{"compound": "carbon interstitial (C_i) in the vicinity of the SiO₂–4H-SiC(11̄00) interface", "system": "5.1 Å into the amorphous SiO2 from interface 2, bonded to 1 O + 1 Si at charge +2, bonded to 1 O + 2 Si at charge -2", "method": "HSE06", "remark": "one site in one model; includes a wider rearrangement of the stack; its depth differs with its charge; this method missed its lab check", "effective U for charge state 0 [eV]": 2.54, "effective U for charge state -1 [eV]": 0.98}
{"compound": "Si interstitial near the SiO₂/Si₃N₄ interface", "system": "2.4 Å into the amorphous Si3N4 from interface 1, bonded to 2 N + 1 O + 1 Si at charge +2, bonded to 2 N + 1 Si at charge -2", "method": "r2SCAN", "remark": "one site in one model; includes a wider rearrangement of the stack; the defect moves or rebonds away from this site; its depth differs with its charge; the same calculation in HSE06 missed its lab check", "effective U for charge state 0 [eV]": 1.49, "effective U for charge state -1 [eV]": 0.17}
{"compound": "nitrogen vacancy near the interface of (11̄00)-oriented GaN with SiO₂", "system": "1.7 Å into the GaN from interface 1, at a site bonded to 4 Ga", "method": "HISS", "remark": "one site in one model; includes a wider rearrangement of the stack; the same calculation in HSE06 missed its lab check", "effective U for charge state -1 [eV]": 1.38, "effective U for charge state -2 [eV]": 0.13}
{"compound": "oxygen interstitial close to the amorphous HfO₂/amorphous InGaZn₄O₇ interface", "system": "5.1 Å into the amorphous InGaZn4O7 from interface 2, bonded to 2 Ga + 2 Zn at charge 0, bonded to 2 Ga + 2 Zn at charge -2", "method": "TASK", "remark": "one site in one model; the defect moves or rebonds away from this site; the same calculation in HSE06 missed its lab check", "effective U for charge state -1 [eV]": -0.35}
{"compound": "vacant O site near the interface of the Al₂O₃/SiO₂ stack on the (001) face of Si", "system": "1.4 Å into the amorphous SiO2 from interface 4, the lower (001) face of Si against SiO2, at a site bonded to 2 Si", "method": "HISS", "remark": "one site in one model; includes a wider rearrangement of the stack; the same calculation in HSE06 missed its lab check", "effective U for charge state +1 [eV]": -0.56}
{"compound": "a Ge dangling bond (backed by three Ge) near the interface of GeO2 on Ge(111)", "system": "0.8 Å into the Ge from interface 2", "method": "r2SCAN", "remark": "one site in one model; the same calculation in HSE06 failed its lab check on Si and SiC", "effective U for charge state 0 [eV]": 0.36}
{"compound": "an N vacancy near the interface of pseudomorphic Al0.5Ga0.5N on GaN(0001)", "system": "6.1 Å into the GaN from interface 2, the N face, (000-1), of GaN against Al0.5Ga0.5N, at a site bonded to 4 Ga", "method": "HISS", "remark": "one site in one model; the same calculation in HSE06 missed its lab check", "effective U for charge state +2 [eV]": -0.07, "effective U for charge state +1 [eV]": 2.75, "effective U for charge state 0 [eV]": 0.05}
{"compound": "O vacancy in the vicinity of the a-SiO₂/a-ZrO₂ interface", "system": "4.7 Å into the amorphous ZrO2 from interface 2, at a site bonded to 2 Zr", "method": "HISS", "remark": "one site in one model; includes a wider rearrangement of the stack; not converged with the cell's size; an unsure charge correction; a lower structure may be missing; the same calculation in HSE06 missed its lab check", "effective U for charge state +1 [eV]": -0.19}
{"compound": "near-interface interstitial H atom in the Si₃N₄-on-GaN(11̄00) stack", "system": "0.0 Å into the GaN from interface 2, bonded to 1 N at charge +1, bonded to 1 Si at charge -1", "method": "r2SCAN", "remark": "one site in one model; the defect moves or rebonds away from this site; the H stays a proton, with its electrons on the stack's own atoms; its depth differs with its charge; the same calculation in HSE06 missed its lab check", "effective U for charge state 0 [eV]": -1.29}
{"compound": "As_Al defect near the Al₂O₃/In₀.₅Ga₀.₅As(001) interface with cation termination", "system": "5.8 Å into the amorphous Al2O3 from interface 1, the upper cation-terminated (001) face of In0.5Ga0.5As against Al2O3, at a site bonded to 5 O", "method": "HSE06", "remark": "one site in one model; includes a wider rearrangement of the stack; not converged with the cell's size; this method missed its lab check", "effective U for charge state +1 [eV]": -2.20}
{"compound": "oxygen interstitial close to the amorphous HfO₂/amorphous In₃GaZn₂O₈ interface", "system": "4.3 Å into the amorphous In3GaZn2O8 from interface 2, bonded to 1 In + 2 O at charge +2, bonded to 3 In + 1 Zn at charge -2", "method": "HISS", "remark": "one site in one model; includes a wider rearrangement of the stack; not converged with the cell's size; the same calculation in HSE06 missed its lab check", "effective U for charge state -1 [eV]": -0.99}
{"compound": "oxygen interstitial close to the amorphous HfO₂/amorphous In₂O₃ interface", "system": "1.1 Å into the amorphous In2O3 from interface 2, bonded to 2 In + 1 O at charge +2, bonded to 1 Hf + 3 In at charge -2", "method": "TASK", "remark": "one site in one model; includes a wider rearrangement of the stack; the defect moves or rebonds away from this site; not converged with the cell's size; the same calculation in HSE06 missed its lab check", "effective U for charge state -1 [eV]": -0.73}